First-principles data

compound, symmetry, case, theory, remark, theoretical bandgap [eV], lab value
tetragonal BaCu2O2, "I41/amd, #141", -, GGA-PBEsol, -, 1.23, -
tetragonal Ti3Mn2Fe, "P4/mmm, #123", (001) plane strained biaxially by +3%, r²SCAN, doubtful, 0.00, -
orthorhombic TaO2At, "Cmcm, #63", -, HSE06+D3(BJ), -, 0.86, -
rhombohedral Ca3Zn3BiP2H3, "R3, #146", -, DD-RSH-CAM, -, 1.83, -
1T-MoTe2, "P-3m1, #164", -, HSE, -, 0.00, MoTe2 (2H): band gap 1.0 eV (approximate value)
triclinic IBr3, "P-1, #2", under 3 GPa, DD-RSH-CAM, -, 2.04, -
tetragonal Na3SbSe4, "I-42m, #121", -, DSH, -, 3.57, -
Ag2ScBO4, I-4, +2.4% shear strain between [100] and [001], vdW-DF-cx, -, 0.86, -